When the reaction O-[C5H13O2Si]* + MoOCl4 → O-MoOCl3* + [C5H13O2Si]Cl at a full inhibitor layer of trimethoxy(propyl)silane (bound by Si(nPr)(OMe)3 + H* → SiC5H13O2* + CH4O; 2.8 per nm²) on amorphous SiO2 with 4.1 OH/nm² (slab cell with a surface area of 1.45 nm²) is calculated with r²SCAN+rVV10 (remark: one patch of a glass that a learned potential made; the slab has a lower form), the transition-state Bader charge of the reacting O atom is -1.42 e, the transition-state Bader charge of the reacting Si atom is 3.07 e, the transition-state Bader charge of the reacting Mo atom is 2.51 e and the transition-state Bader charge of the reacting Cl atom is -0.71 e.